* rutile SnO2 [P42/mnm], N on O's site next to Zn on Sn's site, charge +2, spin 1/2, about C1 symmetry, nucleus: N with 2 O at 1.35 to 1.36 Å and 1 Zn at 2.17 Å, part of the defect and with the most spin: r²SCAN on HSE06 geometries quadrupolar coupling constant C_Q for nitrogen-14 5.06 MHz, spin density integrated over the atom's Voronoi cell 0.602 electrons
* non-crystalline CaMgSi2O6, reaction Mg-O + HF → Mg-F + H-O of one molecule with one Mg-O bond, at one 2 Å bond picked for a low transition state, with the attacked Mg bonded to 5 O, and the leaving O to 1 Si, 2 Mg and 1 Ca at angles of 93°, 113° and 118° to the bond, in the product: r²SCAN+rVV10 (remark: a learned potential made the glass; other bonds change too; the molecule splits at another bond first; the attacked bond doesn't fully break) atoms-in-molecules (AIM) charge on the Mg undergoing attack 1.70 e, QTAIM charge of the leaving O atom -1.54 e, Bader charge on the F atom of the molecule -0.86 e, q_Bader(transferred H) 0.66 e
* Cu [Fm-3m], Al-Mo pair (Al on Cu's site and Mo on Cu's site), 108-site supercell, 3.54 Å apart, on lattice sites 3.57 Å apart, sharing 4 host neighbours: DFT (r2SCAN) shortest molybdenum-copper distance 2.57 Å, off-center displacement of Mo 0.01 Å
* monoclinic BiSbTe3 [P2/m], carbon incorporated on the antimony sublattice, chemically ordered alloy: r²SCAN+rVV10 with HSE06 band edges (remark: an unsure finite-size correction; spin-orbit coupling matters here, and is left out; a charge may not be stable; this method missed its lab check) donor level (+/0) above E_v 0.25 eV, donor level (+/0) below E_c 0.35 eV, acceptor level (0/−) above E_v 0.41 eV, acceptor level (0/−) below E_c 0.19 eV
* hydroxylated monoclinic HfO2(-111) with terminal and bridging OH densities of 2.3 and 2.3 nm⁻² respectively, band of the Hf-O stretch of OH bonded to Hf (mixed with the torsion of OH bonded to Hf; one mode per cell) at the reacting site before the step O-H* + InMe3 → O-InMe2* + CH4, in-plane cell area of 1.3 nm²: DFT (PBEsol) (remark: not checked against measurements) absolute IR intensity A per cell (E-field perpendicular to the surface) 29 km/mol
* GaF3 + HBr → GaBrF2 + HF (gas-phase protonolysis): ωB97M-V//ωB97X-D3(BJ) molar reaction enthalpy Δ_rH at T = 298 K -44.5 kJ mol⁻¹, Δ_rG(100 °C, 1 bar) -46.8 kJ mol⁻¹, Δ_rG(200 °C, 1 bar) -47.4 kJ mol⁻¹, Δ_rG(300 °C, 1 bar) -48.0 kJ mol⁻¹, Δ_rG(400 °C, 1 bar) -48.6 kJ mol⁻¹
* a single Re adatom on bare θ-TaN(0001), ending in Ta: transition-state theory on r²SCAN+rVV10 with rev-vdW-DF2's prefactor (remark: this method missed its lab check on barriers; the slab's magnetism may be an artefact) jump rate per path along the easiest diffusion direction at 25 °C 4.7e+06 s⁻¹, jump rate per path along the easiest diffusion direction at 100 °C 6.3e+07 s⁻¹, jump rate per path along the easiest diffusion direction at 250 °C 1.2e+09 s⁻¹, jump rate per path along the easiest diffusion direction at 400 °C 6.4e+09 s⁻¹
* amorphous In-Ga-O with In:Ga = 1:5, metal with a share of the trapped electrons at an O vacancy holding one H (charge -1; with two electrons trapped on metals): LAK ΔSCF on r²SCAN geometries (remark: not checked against measurements; a learned potential made the glass; without the cell's charged background, about 0.2 eV higher per unit of positive charge; some sites may ionize in a larger cell; some sites aren't minima in HSE06; some sites include a lasting rearrangement of the glass; most sites are probably less stable than at charge +1) Ga 2p BE shift vs. the defect-free film's Ga mean (average of 42 Ga sites) -0.64 eV, ΔE_B(Ga 2p) relative to the Ga average in the defect-free film (minimum of 42 Ga sites) -1.52 eV, Ga 2p BE shift vs. the defect-free film's Ga mean (highest of 42 sites occupied by Ga) -0.16 eV, site-averaged Ga 2p CLS in 3-fold oxygen coordination (25 sites, site BE minus mean Ga BE in the defect-free film) -0.65 eV, average Ga 2p binding energy of the 9 sites bonded to 3 O and 1 H minus the average for Ga in the defect-free film -0.68 eV, site-averaged Ga 2p CLS in 4-fold oxygen coordination (6 sites, site BE minus mean Ga BE in the defect-free film) -0.56 eV
* zinc-blende GaAs [F-43m], As on Ga's site next to interstitial H, charge -1, C3v symmetry, local vibrational mode: the highest of 2, mainly a stretch of As-H: DFT (r2SCAN) anharmonic fundamental frequency in the independent-mode approximation 1773 cm-1, anharmonic wavenumber of the first overtone 3455 cm-1, anharmonic fundamental wavenumber with deuterium substituted for hydrogen 1280 cm-1, ν(H)/ν(D) (anharmonic) 1.385, relative anharmonic correction to the harmonic frequency -5.2 %
* TaBr4F + HF → TaBr3F2 + HBr (gas-phase protonolysis): transition-state theory with Eckart tunneling on PBE0-D3(BJ)//ωB97X-D3(BJ) (remark: the same calculation in ωB97M-V missed its lab check on rates) common logarithm of the high-pressure limiting rate coefficient in cm³ molecule⁻¹ s⁻¹ at 100 °C -13.0, common logarithm of the high-pressure limiting rate coefficient in cm³ molecule⁻¹ s⁻¹ at 200 °C -13.0, common logarithm of the high-pressure limiting rate coefficient in cm³ molecule⁻¹ s⁻¹ at 300 °C -12.9, common logarithm of the high-pressure limiting rate coefficient in cm³ molecule⁻¹ s⁻¹ at 400 °C -12.9
* abstraction Zn(C2H5)2(g) + O(g) → Zn(CH3CH)(C2H5)(g) + OH(g): ωB97X-D3(BJ) entropy of reaction at 298 K and 1 bar 39.5 J/(mol K), ΔZPE of reaction -12.8 kJ mol⁻¹
* Si(111), with one OH on each top Si atom, ordered monolayer of the silanetriol C12H28O3Si (O-H* + R-Si(OH)3 → O-Si(OH)2R* + H2O, R = dodecyl), 3.13 molecules per nm², 2 per cell: r²SCAN+rVV10 on rev-vdW-DF2 geometries (remark: not checked against measurements; the silanes aren't cross-linked) per-molecule reaction energy ΔE_r (from the uncoated surface and gaseous reactant, ΔE_r < 0 favorable) -1.87 eV
* Cl at the Σ11 (113)[1-10] symmetric tilt grain boundary in fcc Ag, most stable site, one solute atom per 0.70 nm²: DFT (r2SCAN) minimum Cl-Ag distance from the solute 2.67 Å, Bader partial charge of the Cl impurity atom -0.59 e, V_Vor(Cl solute) 19.2 Å^3
* amorphous In-Zn-O with In:Zn = 1:5, O atom (bonded to 1 In and 2 Zn at 1.97 to 2.08 Å), defect-free quenched configuration #6: HSE06 on r²SCAN geometries (remark: such values missed their lab check; a learned potential made the glass) C_Q(¹⁷O) 3.13 MHz
* the reaction SiH3CH3* → CH3* + SiH3* on Ni/Si-terminated NiSi(111) precovered with 1.7 CH2CHCH2 per nm², 1.16 nm² cell: rev-vdW-DF2 C–Si distance in the transition state, breaking bond 2.13 Å, TS imaginary mode frequency with a frozen slab (absolute value) 464 cm-1, net adsorbate charge at the transition state from Bader analysis -0.24 e, ZPVE correction to the forward barrier height -0.03 eV
* Ta at the coincidence interface of Cu(111) with Ta-terminated trigonal Ta2N(0001), substituting on the most compressed Cu site, one solute atom per 0.72 nm², matched at 13:9 surface cells, rotated by 13.9°, Ta2N strained by -1.2% and -1.2%: DFT (r2SCAN) (remark: not checked against measurements; an idealized interface, with no sites tried inside the Ta2N; the solute relaxes over 1 Å off that site) E_seg vs. substitutional solute in bulk Cu (E_seg < 0: segregation favored) -0.27 eV
* bilayer of GaSe-type GaInS2 (S-In-Ga-S from the bottom) on SnS2 in AbC AccA stacking, site letters run upward, cations lowercase and anions uppercase, layers constrained to equal in-plane lattice constants: HSE06 on r²SCAN+rVV10 geometries (remark: not checked against measurements) E_VBM − E_vac (top-side vacuum, k at 0.28 of Γ→K) -6.618 eV, layer-projected weight of the valence band maximum (VBM) on layer 1 from the bottom 14 %, layer-projected weight of the valence band maximum (VBM) on layer 2 from the bottom 86 %, M-valley conduction band edge E_c relative to the vacuum level on the upper side -4.538 eV, layer 1 character of the conduction-band minimum (bottom layer = 1) 97 %, layer 2 character of the conduction-band minimum (bottom layer = 1) 3 %
* monoclinic zirconia [P21/c], vacancy-niobium pair (v_O–Nb_Zr), charge +2, spin 1/2, on the O site with 3 Zr at a mean 2.09 Å, about C1 symmetry, nucleus: O with 1 Nb at 1.93 Å and 2 Zr at 2.18 to 2.24 Å, 1.93 Å from the atom with the most spin: hybrid DFT (HSE06) ¹⁷O isotropic hyperfine coupling constant 3.25 MHz, anisotropic part b of the ¹⁷O hyperfine interaction (A∥ = a_iso + 2b) -3.14 MHz, spin density integrated over the atom's Voronoi cell 0.017 electrons, s contribution to the site's PAW-sphere spin magnetisation -0.001 electrons, net p-electron spin within the atom's projector augmented-wave sphere -0.007 electrons
* SiH3F adsorbate on the Si-terminated (021) surface of ZrSi2 (axis setting c < a < b): rev-vdW-DF2 ΔZPVE on adsorption 0.02 eV, net Bader charge of the adsorbate -0.12 e, change in work function due to adsorption of one adsorbate per 0.92 nm² 0.26 eV, highest-frequency harmonic mode of the adsorbate 2210 cm-1
* the reactant complex of the gas-phase abstraction CoH(PF3)4 + Cl → Co(PF3)4 + HCl, doublet: ωB97X-D3(BJ) d(Co–H) for the bond broken by the reaction 1.48 Å, Co-H Mayer bond order (bond broken by the reaction) 0.68, d(Cl–H) for the bond formed by the reaction 3.08 Å, Mayer bond order of the Cl–H bond formed in the reaction 0.00
* reaction AlH2(iPr-amd)* → AlH2* + iPr-amd* on Al/Cu-terminated θ-CuAl2(101), iPr-amd: N,N'-diisopropylacetamidinate: harmonic transition-state theory on RPBE//rev-vdW-DF2 base-10 logarithm of the per-site reverse rate constant in s⁻¹ at 300 °C and unit coverages 3.3, base-10 logarithm of the reactive sticking coefficient at 300 °C -19.6
* tetragonal Ti2CN [I41/amd], diffusion of interstitial oxygen, stable site: O in place of N, N pushed out, slowest path inside the (001) plane: r²SCAN + harmonic transition-state theory (remark: not checked against measurements; the lowest interstitial has a host atom off its site, which may take a high barrier to reach; in the undisturbed crystal it would dissolve less, bind to vacancies much more strongly and perhaps move faster; most of the impurity would be trapped at vacancies, so a measured diffusivity would be lower; reaching this path from the most stable site may cost more) log₁₀[D(100 °C)/(m² s⁻¹)] -31.9, log₁₀[D(400 °C)/(m² s⁻¹)] -21.2, log₁₀[D(800 °C)/(m² s⁻¹)] -16.2, diffusion activation energy Q (from the slope of the Arrhenius plot at 400 °C) 1.78 eV, log10 D_0 (D_0 in m²/s, T = 400 °C) -7.9
* La/Sc co-doped BaTiO3 perovskite (2 La replacing Ba and 2 Sc replacing Ti per 8 f.u.), SG Cm, 1 SQS, stress = 0, pseudocubic a ≤ b ≤ c: DFT (LDA) (remark: the same calculation in r2SCAN+rVV10 missed its lab check; the cell is polar, so this may be a frozen ferroelectric's response) ω_soft (E ∥ a) 69 cm-1, soft TO mode frequency for E ∥ b 147 cm-1, polar soft-mode frequency ω_SM along c 147 cm-1, relative weight of the soft mode in the phonon part of the permittivity (E ∥ a) 0.29, soft-mode fraction of the ionic dielectric tensor component ε_ion,bb 0.17, Δε_soft/ε_ion along c 0.17
* otherwise Cl-covered Ge(001)-2×1, reaction Cl* + H* → HCl(g) (recombinative desorption) at the two atoms of one dimer (Ge-Cl and Sn-H), 2.56 nm² cell: r²SCAN+rVV10 (remark: not checked against measurements) overall reaction energy, products separated 1.53 eV, surface reaction energy excluding product desorption 0.81 eV, desorption energy E_des (gaseous product) 0.72 eV